Computed values

Sc2SnS4 [Cmcm]
functional: r2SCAN
electron density of states mass: 0.75 m_e
effective density of conduction states at 300 K: 1.6e+19 per cm³
distance to the next conduction band: 0.01 eV
hole mass: 0.54 m_e
hole density of states mass: 0.59 m_e
effective density of valence states at 300 K: 1.1e+19 per cm³